Simulation summary

- Sn3CuLa2 (space group Fmmm, #69): r2SCAN interband imaginary permittivity ε″ at 0.5 eV 21, interband imaginary permittivity ε″ at 0.75 eV 20, interband imaginary permittivity ε″ at 1 eV 27, interband imaginary permittivity ε″ at 1.25 eV 28, interband imaginary permittivity ε″ at 1.5 eV 32, interband imaginary permittivity ε″ at 2 eV 16